According to r2SCAN-D4/SMD//B3LYP-D4 with no outer waters and a literature proton hydration energy, the aqueous half-reaction [Cu(C$_{5}$HF$_{6}$O$_{2}$)(H$_{2}$O)$_{4}$]⁺ + e⁻ → [Cu(C$_{5}$HF$_{6}$O$_{2}$)(H$_{2}$O)$_{2}$] + 2 H$_{2}$O (ligand, in any protonation state: hexafluoroacetylacetonate) (remark: the same calculation in ωB97M-V/SMD missed its lab check; the method's mean absolute error on like measurements is 0.26 V) has a standard potential E° vs. SHE of 0.09 V.
According to optB88-vdW//rev-vdW-DF2, cyclo[C(CH$_{2}$CH$_{3}$)(SiCl)CHCHCHCH]* → EtCp* + SiCl* on Co/Si-terminated CoSi$_{2}$(110) (remark: not checked against measurements) has a ΔE of reaction with adsorbates at infinite separation of -0.08 eV.
According to PBE0-D4//rev-vdW-DF2, solid Ba(C17H29)2(thf) (C17H29 has SMILES CC(C)(C)c1cc(C(C)(C)C)[c-](C(C)(C)C)c1) (molecular crystal, space group P21/c, 4 formula units per primitive cell) (remark: the same calculation in rev-vdW-DF2 missed its lab check on differences between like compounds) has a vibrationless sublimation energy Δ$_{sub}$E at 0 K of 144.6 kJ mol⁻¹, a heat of sublimation at 298 K (approximated as static energy − 2RT) of 139.6 kJ mol⁻¹ and a dispersion component (D4) of the static energy of sublimation of 168.7 kJ mol⁻¹.
At the r2SCAN+rVV10 level, the reaction La-O + H2O → La-OH + H-O of one molecule with one La-O bond in amorphous La$_{2}$O$_{3}$ network (at one 2.35 Å bond picked as typical, with the attacked La bonded to 6 O, and the leaving O to 4 La at angles of 92°, 100° and 159° to the bond, in the product) (remark: a learned potential made the glass; other bonds change too; the molecule splits at another bond first; the attacked bond doesn't fully break) shows a La–O distance (attacked atom to leaving atom) of 2.57 angstrom, a distance between the attacked La and the O of the molecule of 2.55 angstrom, a distance between the O of the molecule and the transferred H of 3.60 angstrom and an O(leaving)–H(transferred) distance of 0.99 angstrom.
At the r2SCAN on r2SCAN+rVV10 geometries level, the reaction Si-O + NH3 → Si-NH2 + H-O of one molecule with one Si-O bond in Si$_{30}$B$_{8}$O$_{72}$ model of borosilicate glass with four B for every 15 Si (at one 1.63 Å bond picked for a low transition state and for a low product, with the attacked Si bonded to 4 O, and the leaving O to 1 B and 1 Si at an angle of 137° to the bond) (remark: not checked against measurements; the glass is a bond-switching model) shows an energy of the pre-reaction complex relative to the gas-phase molecule and the bare glass of -0.04 eV.
At the ωB97M-V/SMD//B3LYP-D4 level, the intermediate in the aqueous cleavage of the In-N bond of InCl2(H2O)-NHIn(OH)2(H2O) (a cluster model of InN) by H2O2 (keeping its O-O bond) (3 further explicit waters, etchant at 1 mol/L, a path on which the metal first binds the new group; at this point: with the bond whole and a new group other than water on the metal) shows a Wiberg bond index of the In–N bond to the leaving group of 0.43, an IAO charge on the central In atom of 1.28 e and an IAO charge on the leaving N of -1.00 e.
At the r2SCAN+rVV10 level, a 4-atom Co cluster on bare Si(100), with buckled dimers (p(2×2)) (lowest form found, unreacted with the surface) (remark: this method missed its lab check; an atom lies within the surface; rests on an intact structure that is metastable against reacting with the surface; its magnetic state differs between methods; the flat form isn't level) shows a fragmentation energy, N → 2 + 2 atoms, both fragments adsorbed of 2.00 eV.
At the HSE06 on r2SCAN geometries level, an O atom (neighbours Ga at 2.01 Å (which has 5 O), In at 2.15 Å (7 O), In at 2.16 Å (5 O), In at 2.49 Å (4 O); 4.29 Å from the defect) at an O vacancy holding one H (charge 0; as H on metal; the missing O was bonded to 1 In, 1 Ga and 1 Zn; nearest metals Ga at 1.7 Å, Zn at 2.2 Å, In at 2.3 Å, Ga at 2.8 Å and Ga at 3.3 Å) in amorphous InGaZnO4 of low density (5.53 g/cm³) (remark: a learned potential made the glass; it may ionize in a larger cell; this form is never the stable one in HSE06) shows a s-orbital spin population in the atom's PAW sphere of 0.009 electrons and a p-projected spin density integrated over the atomic PAW sphere of 0.037 electrons.
At the r2SCAN+rVV10 level, the reaction Zn-O-H* + Zr(NMe2)4 → Zn-O-Zr(NMe2)3* + HNMe2 (next cycle's ligand exchange; following O-H* + ZnMe2 → O-ZnMe* + CH4 and then O-ZnMe* + H2O → O-Zn(OH)* + CH4; the grafted Zn is bonded to one O and one OH of the surface) on hydroxylated α-cristobalite SiO$_{2}$(101) (single silanols, 4.9 OH/nm²) (1.63 nm² cell) (remark: this method missed its lab check on barriers; a barrierless path may exist) shows a transition-state energy above the adsorbed reactants of 0.31 eV, a transition-state energy relative to the separated reactants of -1.68 eV, a reverse activation energy relative to the adsorbed products of 1.21 eV and an overall barrier height including desorption, max(E$_{j}$ − E$_{i}$) over all states i and later states j of 1.32 eV.
At the G0W0@r2SCAN + r2SCAN relaxation energies level, a rhodium-for-titanium substitution ($\mathrm{Rh_{Ti}}$) in tetragonal PbTiO$_{3}$ (P4mm) (remark: less sure for a partly filled d or f shell; the host's gap is unsure; not converged with the cell's size; not checked against measurements) shows a (−/0) level relative to the valence band maximum of 1.10 eV.
According to RPBE//r2SCAN+rVV10, the reaction La* + 3 F* + NH3(g) → La vacancy + LaF2(NH2)(g) + HF(g) at a top La atom (originally bonded to 9 F) on LaF$_{3}$(0001) facet (1.33 nm² cell) (remark: r2SCAN+rVV10 missed its lab check on which materials etch) has an overall reaction energy, normalised to the number of atoms removed of 4.58 eV.
At the DD-r2SCAN level, C on O's site next to Cl on O's site in monoclinic ZrO2 (P21/c) (in its lowest form at each charge) (remark: not checked against measurements) shows a lowest diagonal component of the elastic dipole tensor in its principal axes, for charge state +3 and a Fermi level at the valence band edge (positive if it swells the crystal) of -2.4 eV, an intermediate principal value of the elastic dipole tensor (positive = expansive) for charge state +3, Fermi level at the VBM of 12.6 eV and a maximum eigenvalue of the elastic dipole tensor P$_{ij}$ for q = +3 and E$_{F}$ = E$_{VBM}$ (positive = expansive) of 19.1 eV.
According to HSE06, the vacancy–tin complex ($\mathrm{V_{In}}$–$\mathrm{Sn_{In}}$) in CuAu-I ordered In$_{0.5}$Ga$_{0.5}$As (an ordered alloy, in its lowest form at each charge) (remark: not checked against measurements) has a Fermi level above E$_{V}$ at which the stable charge state changes between -1 and -2, for a hydrostatic volume change of -1.5% of 0.460 eV, a Fermi level above E$_{V}$ at which the stable charge state changes between -1 and -2, for a hydrostatic volume change of +1.5% of 0.451 eV, a CTL (-1/-2) referenced to the valence band edge, -2% in-plane biaxial strain on (001) of 0.486 eV, a (-1/-2) charge transition level above the VBM at -1% strain under uniaxial stress along [100] of the tetragonal cell, most favorable defect orientation of 0.466 eV and a (-1/-2) charge transition level above the VBM at +1% strain under uniaxial stress along [100] of the tetragonal cell, most favorable defect orientation of 0.455 eV.
At the LAK + Landauer transport level, Cl at the Σ19 (331)[1-10] symmetric tilt grain boundary in fcc Cu (substituting for Cu, 3.59 solute atoms per nm²) (remark: the same calculation in r2SCAN missed its lab check on pure metals' clean boundaries; the solute changed the boundary's structure; may not be converged) shows a Δγ$_{GB}$ (specific resistance change from the clean GB) of 0.325 fΩ m², a resistance–area product (RA) of 0.589 fΩ m², a mean electron reflection probability of 40.5 % and a Landauer conductance per unit cross-sectional area of 0.6879 ×10¹⁵ S/m².
At the r²SCAN level, the oxygen–carbon complex ($\mathrm{O_{N}}$–$\mathrm{C_{B}}$) in h-BN (at the measured lattice, charge 0, Cs symmetry, atom: the defect's O, with 2 B as neighbours) shows an on-site force constant along the stiffest axis (all other atoms fixed) of 46.9 eV/Å², a second-largest eigenvalue of the single-atom Hessian (all other atoms frozen) of 24.7 eV/Å² and an on-site force constant along the softest direction (all other atoms fixed) of 7.76 eV/Å².
According to r²SCAN, an oxygen vacancy ($\mathrm{V_{O}}$) in rutile SnO$_{2}$ (P4$_{2}$/mnm) (net spin 1 μB at charge +1 and 0 μB at charge 0) (remark: such energies were too low in their lab check) has a vertical photoionisation energy for electron release from charge state 0 of 1.09 eV and a vertical emission energy for radiative hole capture at charge state 0 of 0.68 eV.
According to r2SCAN+rVV10, the band of the symmetric Si-C stretch of CH3 bonded to Si (mixed with the Si-C stretch of CH3 bonded to Mg and Si; one mode per cell) at the reacting site after the step SiMe3(NMe2) → SiMe3* + NMe2* on bare MgO(100) surface with no adsorbates (1.4 nm² cell) (remark: the product may have lower forms) has an average length of the stretching bonds of 1.868 angstrom, a bond-parallel Cartesian force constant k$_{∥}$ between the two bonded atoms of 14.7 eV/Å² and a contrib. of named motion to band of 49 %.
At the RPBE on rescaled r2SCAN geometries level, F bound to the Ta vacancy in Ta$_{4}$N$_{5}$ (I4/m) (F next to 2 Ta and 3 N, including the vacancy's formation, F taken from HF with release of H2, removed Ta referred to the pure element) (remark: not checked against measurements) shows a solution energy E$_{sol}$ excluding zero-point energy of 4.24 eV and a ΔE$_{sol}$ (with r2SCAN ZPE correction) of 4.21 eV.
At the r²SCAN level, Ta on Al's site in alpha-Al2O3 (R-3c) (net spin 1 μB at charge +1 and 2 μB at charge 0) (remark: such energies were too low in their lab check) shows a vertical emission energy for radiative electron capture at charge state +1 of 1.23 eV, a vertical photoionisation energy for electron release from charge state 0 of 3.54 eV, a vertical emission energy for radiative hole capture at charge state 0 of 3.61 eV and a vertical photoionisation energy for hole release from charge state +1 of 5.92 eV.
According to RPBE on r2SCAN geometries, La dissolved in MoN (Pnma) (rich limits set by the pure elements or spontaneous vacancies, ignoring other compounds) (remark: the same calculation in r2SCAN missed its lab check; the perfect host can distort, which makes this less sure; this route is in doubt) has an equilibrium activation energy for diffusion by the Mo vacancy mechanism, relative to its most stable site (Mo-rich limit) of 2.34 eV and a N-rich equilibrium activation enthalpy of diffusion via V_Mo, with its most stable site as the zero of energy of 1.90 eV.
According to r2SCAN molecular dynamics, the recoil ejection of AlCl2 from the surface of clean Al(100) + 6.3 Cl/nm² (kick along the outward normal to the group AlCl2 as a whole, which has 2 Al-Cl bonds to the surface and whose Al lies 1.81 Å below the highest atom, 1.27 nm² cell at 0 K, one trajectory after a recoil of 2.807 eV, the departing fragment being the kicked atoms with any ligands that hung on them, less any that have broken away) has an E$_{⊥}$ of the departing fragment at 23.28 fs of 2.17 eV, an E$_{⊥}$ of the departing fragment at 50.49 fs of 1.05 eV, an E$_{⊥}$ of the departing fragment at 97.24 fs of 0.47 eV, an E$_{⊥}$ of the departing fragment at 186.84 fs of 0.10 eV and an E$_{⊥}$ of the departing fragment at 330.98 fs of 0.08 eV.
At the binary-encounter-Bethe (BEB) theory on G0W0 levels//ωB97X-D3(BJ) level, gaseous Si(OH)(OtBu) (name: (tert-butoxo)(hydroxo)silicon) (remark: not checked against measurements) shows an electron energy at which the ionization cross section peaks of 76 eV.
According to HSE06, Ga-on-Hf substitutional defect near the amorphous HfO$_{2}$/amorphous In$_{3}$GaZn$_{2}$O$_{8}$ heterointerface (5.8 Å into the amorphous HfO2 from interface 1, at a site bonded to 6 O) (remark: one site in one model) has an integrated spin density in charge state +1 of 0.00 μ_B, a Ga–O bond length, the shortest bond of the Ga atom, in charge state +1 of 1.907 angstrom and an intrinsic atomic orbital charge, Ga atom, q = +1 of 1.05 e.
At the r²SCAN level, wurtzite-type ZnO with beryllium substituted on 25% of the cation sites ((0001) film at -2% biaxial strain, one quasi-random Zn36Be12O48 cell, uniform polarization reversal through the layered hexagonal structure) (remark: the same calculation in r2SCAN+rVV10 missed its lab check; real films switch at far lower fields) shows an ideal coercive field from the steepest point of the switching energy profile, forward of 38.6 MV/cm and an intrinsic E$_{c}$ from the steepest slope of the path (backward) of 40.0 MV/cm.